Calculated properties

HSE06 ΔSCF on r2SCAN+rVV10 geometries run on surface-hydroxylated m-ZrO2(-111) (4.5 OH_br/nm²), surface Zr atom (bonded to 6 O, and to N of the adsorbate; 1.5 Å below the adsorbate-free surface's top heavy atom) beside the adsorbed product of the step O-Zr(C5H5)(NMe2)2* + H2O → O-Zr(C5H5)(NMe2)(OH)* + HNMe2 (earlier: ZrCp(NMe2)3 binds at O-H and loses NMe2 as HNMe2), surface coverage 0.75 nm⁻² (remark: its lab check passed, but had no case like this; the product may have lower forms; less sure for a transition metal in a compound) finished: Zr 3d5/2 binding energy shift relative to the substrate peak = -0.04 eV